DFT results

Cd2MnSe3 (P6_3mc)
functional: DFT-PBEsol
remark: not the ground state
computed band gap Eg: 0.0 eV

α-Bi2SeO5, +1.6% uniaxial deformation along [001], cell otherwise fixed
functional: HSE06+D3(BJ)
computed band gap Eg: 4.1 eV

ordered Ga0.25Al0.75As0.75P0.25 (Pmm2)
functional: mBJ
computed band gap Eg: 2.1 eV

AgSc2AsSe2 (I-4m2), +2% uniaxial strain along [100]
functional: DD-r2SCANH
computed band gap Eg: 2.1 eV

NdHI2 (P6_3/mmc), +0.75% [11-20]/[0001] shear strain
functional: r2SCANh
remark: doubtful: the run may have ended in a false, metastable or unconverged electronic or spin state
computed band gap Eg: 2.1 eV

ordered LiAl0.5In0.5Se2 (I-4)
functional: DFT-PBEsol
computed band gap Eg: 2.2 eV

ordered Ga2.5Al0.5P2Bi (Pmm2), fixed Ga5AlP4Sb2 cell
functional: DFT-HSE06
computed band gap Eg: 0.4 eV

Cu2Ag5 (C2/m), fixed Pt2Ag5 cell
functional: HSEsol+SOC
computed band gap Eg: 0.0 eV

LaCeIr2Ga6 (Amm2), +1% biaxial strain in the (001) plane
functional: HISS
computed band gap Eg: 0.0 eV

SrCaMgPAs (Cmc2_1)
functional: DFT-HSE06
computed band gap Eg: 1.8 eV

LaScPt2Zn (F222)
functional: DFT-HSE06
computed band gap Eg: 0.0 eV

AgCdInSe3 (Cm)
functional: DFT-r2SCAN
computed band gap Eg: 0.2 eV

TaNbAu (P4/nmm)
functional: DFT-HSE06
computed band gap Eg: 0.0 eV

K3Ta2BiO9 (P-3m1), (0001) plane strained biaxially by +2.25%
functional: DFT-HSE06
computed band gap Eg: 2.7 eV

Mg2Zn2SeS3 (C2)
functional: DD-RSH-CAM
computed band gap Eg: 4.4 eV

anatase titanium(IV) oxide, +1.5% [001]/[100] shear strain
functional: DD-r2SCANH
computed band gap Eg: 3.9 eV
experimental value: unstrained TiO2 (anatase, I41/amd): band gap 3.2 eV (bulk)